Calculated properties

According to GGA-PBEsol, a (110)-oriented film of FePt (about 8 Å thick, with Mo for the outermost Fe) (remark: doubtful) has an electronic DOS in a window of about ±0.2 eV centered on the Fermi energy of 0.884 states/eV per atom, a DOS spin polarization near E$_{F}$ of -50.13 % and a largest atomic spin magnetic moment of 2.533 Bohr magnetons.